With HSE06 on r²SCAN geometries, we obtain for a Zn atom (bonded to 4 O; 3.95 Å from the defect) at an O vacancy holding one H (charge -1; as H on metal; the missing O was bonded to 2 In and 1 Zn; nearest metals In at 2.0 Å, In at 2.1 Å, Zn at 2.7 Å, Zn at 3.5 Å and In at 3.6 Å) in a-InGaZnO<sub>4</sub> (low density, 5.53 g/cc) (remark: such values missed their lab check; a learned potential made the glass; it may ionize in a larger cell; metals trap two of the electrons, and in HSE06 such forms are almost never as stable as charge +1) a ⁶⁷Zn quadrupole coupling constant (C_Q) of -11.5 MHz.